Simulation summary

the Sc2RuAl3 (0001) surface [P63/mmc, No. 194] (Sc-terminated, with Ru beneath) was studied in DFT (r2SCAN), where its workfunction equals 3.81 eV. Within DFT (r2SCAN), the C15 ScIr2 (100) surface (terminated by half a plane of Ir, with Sc beneath) is found to have a workfunction of 4.40 eV.